formula & symmetry & theory & remark & energy of mixing from GeO2 and TiO2 in the P42/mnm structure [meV/atom] \\
\hline
TiGe3O8 & Immm & LAK & doubtful: it includes the strain energy of another functional's geometry & 24.80 \\